DFT results

According to HSE06 hybrid DFT, Zn2Si2P3Bi [C2, no. 5] has an average nearest-neighbor distance at the 4-coordinate Bi site of 2.627 Å.